Calculated properties

## CdHgZn2Se4 (space group P3m1), applied [11-20]–[1-100] shear of +2.25%
HSE results
remark: without LO-TO splitting
highest-frequency Γ mode without LO–TO splitting: 224 cm⁻¹

## Z-phase TaCrN (space group P4/nmm)
MACE-MPA-0 (machine-learned potential) results
remark: without LO-TO splitting
highest-frequency Γ mode without LO–TO splitting: 407 cm⁻¹

## cubic TiS2, applied [110]–[001] shear of +2.25%
PET-OMat-S (machine-learned potential) results
remark: without LO-TO splitting
highest-frequency Γ mode without LO–TO splitting: 359 cm⁻¹

## Pb2ZnSSe2 (space group Imm2)
PET-MAD-S 1.6 (machine-learned potential) results
remark: without LO-TO splitting
highest-frequency Γ mode without LO–TO splitting: 203 cm⁻¹

## Te3SeO8 (space group C2)
GGA-PBEsol results
remark: without LO-TO splitting
highest-frequency Γ mode without LO–TO splitting: 768 cm⁻¹

## K2MoOF5 (space group I4mm)
HSE results
remark: without LO-TO splitting
highest-frequency Γ mode without LO–TO splitting: 994 cm⁻¹

## TiMo2 (space group Cmmm), at the lattice parameters of TiNb2
HSE results
remark: without LO-TO splitting
highest-frequency Γ mode without LO–TO splitting: 211 cm⁻¹

## LaTi2CoPd (space group I4mm)
MACE-MPA-0 (machine-learned potential) results
remark: without LO-TO splitting
highest-frequency Γ mode without LO–TO splitting: 208 cm⁻¹

## CrIr5 (space group Cmmm), at the lattice parameters of CrCu5
GGA-PBEsol results
remark: without LO-TO splitting
highest-frequency Γ mode without LO–TO splitting: 338 cm⁻¹

## CaPd2GeSi (space group I4mm)
MACE-MPA-0 (machine-learned potential) results
remark: without LO-TO splitting
highest-frequency Γ mode without LO–TO splitting: 277 cm⁻¹

## BaHfN2 (space group P4/nmm)
PET-OMAD-S (machine-learned potential) results
remark: without LO-TO splitting
highest-frequency Γ mode without LO–TO splitting: 684 cm⁻¹

## Cs2PtF4Cl2 (space group I4/mmm), -1% uniaxial strain along [001]
r²SCAN results
remark: without LO-TO splitting
highest-frequency Γ mode without LO–TO splitting: 561 cm⁻¹

## hexagonal graphite (C), +2% uniaxial deformation along [1-100], cell otherwise fixed
GFN1-xTB (tight binding) results
remark: without LO-TO splitting
highest-frequency Γ mode without LO–TO splitting: 1466 cm⁻¹
observed: unstrained C (hexagonal graphite, P63/mmc): highest zone-centre phonon 1588 cm⁻¹ (298 K, E1u mode, infrared-active, infrared reflectance)

## YNi3Mn2 (space group P6/mmm)
MACE-MPA-0 (machine-learned potential) results
remark: without LO-TO splitting
highest-frequency Γ mode without LO–TO splitting: 301 cm⁻¹

## RbScO2 (space group P4/nmm), under an applied pressure of 3 GPa
r2SCAN+D3(BJ) results
remark: without LO-TO splitting
highest-frequency Γ mode without LO–TO splitting: 799 cm⁻¹

## Sc2ZnIn (space group Fm-3m)
BEEF-vdW results
remark: without LO-TO splitting
highest-frequency Γ mode without LO–TO splitting: 200 cm⁻¹